DFT results

Formula & Symmetry & System & Theory & Remark & Result \\
\hline
Ag3Cu4(1 0 0) & I4/mmm, no. 139 & 7.1 Å thick film & DFT-HSE06 & - & work function 4.05 eV \\
Cd10S2Te3Se5 & Pm, no. 6 & - & DFT-HSE06 & doubtful: it includes the strain energy of another functional's geometry & energy of mixing from Cd5STe4 and Cd5SSe4 in the Cm structure 8.597 meV/atom \\